NaFeCmWO$_6$ (No. 4); r2SCAN+U; electron density of states mass: 6.7 m_e; effective density of conduction states at 300 K: 4.3e+20 per cm³; distance to the next conduction band of its spin: 0.01 eV; hole density of states mass: 16 m_e; effective density of valence states at 300 K: 1.6e+21 per cm³; distance to the next valence band of its spin: 0.00 eV
KLi$_4$NbO$_5$ (No. 2); r2SCAN; electron density of states mass: 12 m_e; effective density of conduction states at 300 K: 9.8e+20 per cm³; distance to the next conduction band: 0.00 eV; hole mass: 3.5 m_e; hole density of states mass: 7.7 m_e; effective density of valence states at 300 K: 5.3e+20 per cm³
Rb$_3$Mn$_2$Cl$_7$ (No. 139); r2SCAN+U+rVV10; electron density of states mass: 5.2 m_e; effective density of conduction states at 300 K: 3e+20 per cm³; distance to the next conduction band of its spin: 0.00 eV; hole mass: 6.2 m_e; hole density of states mass: 7.4 m_e; effective density of valence states at 300 K: 5e+20 per cm³
SnGe$_7$Te$_8$ (No. 160); r2SCAN+rVV10; electron density of states mass: 0.48 m_e; effective density of conduction states at 300 K: 8.3e+18 per cm³; distance to the next conduction band: 0.00 eV; hole mass: 0.11 m_e; hole density of states mass: 0.11 m_e; effective density of valence states at 300 K: 9.2e+17 per cm³
KNaLaBiO$_5$ (No. 129); r2SCAN; electron density of states mass: 0.50 m_e; effective density of conduction states at 300 K: 8.9e+18 per cm³; distance to the next conduction band: 0.70 eV; hole mass: 2.6 m_e; hole density of states mass: 12 m_e; effective density of valence states at 300 K: 9.9e+20 per cm³
RbPdI$_2$Br$_6$ (No. 1); r2SCAN+rVV10; electron density of states mass: 2.7 m_e; effective density of conduction states at 300 K: 1.1e+20 per cm³; distance to the next conduction band of its spin: 0.25 eV; hole mass: 2.8 m_e; hole density of states mass: 4.1 m_e; effective density of valence states at 300 K: 2.1e+20 per cm³
C15H17N5S2 (P-1); r2SCAN+rVV10; electron density of states mass: 9.6 m_e; effective density of conduction states at 300 K: 7.4e+20 per cm³; distance to the next conduction band: 0.11 eV; hole mass: 13 m_e; hole density of states mass: 9.8 m_e; effective density of valence states at 300 K: 7.7e+20 per cm³
Ca$_2$VO$_4$ (No. 122); r2SCAN+U; electron density of states mass: 3.7 m_e; effective density of conduction states at 300 K: 1.8e+20 per cm³; distance to the next conduction band of its spin: 0.78 eV; hole mass: 30 m_e; hole density of states mass: 16 m_e; effective density of valence states at 300 K: 1.7e+21 per cm³
Ca$_3$Ti$_2$O$_7$ (No. 44); r2SCAN; electron density of states mass: 2.3 m_e; effective density of conduction states at 300 K: 8.5e+19 per cm³; distance to the next conduction band: 0.03 eV; hole mass: 1.7 m_e; hole density of states mass: 2.8 m_e; effective density of valence states at 300 K: 1.2e+20 per cm³
NaRhSi2O6 (C2/c); r2SCAN; electron density of states mass: 3.3 m_e; effective density of conduction states at 300 K: 1.5e+20 per cm³; distance to the next conduction band: 0.00 eV; hole mass: 7.2 m_e; hole density of states mass: 14 m_e; effective density of valence states at 300 K: 1.3e+21 per cm³
C$_{13}$H$_{14}$Cl$_2$N$_4$OZn (No. 13); r2SCAN+rVV10; electron density of states mass: 7.1 m_e; effective density of conduction states at 300 K: 4.7e+20 per cm³; distance to the next conduction band: 0.00 eV; hole mass: 13 m_e; hole density of states mass: 12 m_e; effective density of valence states at 300 K: 1e+21 per cm³
Cu$_2$WSe$_4$ (No. 111); r2SCAN+rVV10; electron density of states mass: 1.5 m_e; effective density of conduction states at 300 K: 4.7e+19 per cm³; distance to the next conduction band: 0.60 eV; hole mass: 1.0 m_e; hole density of states mass: 2.5 m_e; effective density of valence states at 300 K: 1e+20 per cm³